Computed values

1. Yb4AgPt3Sb4 in P-43m: LAK (remark: doubtful: it includes the strain energy of another functional's geometry) YbPtSb–YbAgSb mixing energy (F-43m endmembers as reference) 8.569 meV atom⁻¹